Simulation summary

Within r²SCAN, CuGeON [Pmc2₁] (remark: signs depend on the cell's orientation) is found to have a lattice-mediated part of the Pockels coefficient r23 of 0.45 pm/V, a lattice-mediated part of the Pockels coefficient r33 of 0.03 pm/V, a lattice-mediated part of the Pockels coefficient r42 of -0.12 pm/V, a lattice-mediated part of the Pockels coefficient r51 of 0.02 pm/V and a lattice-mediated part of the Pockels coefficient r13 of -0.04 pm/V.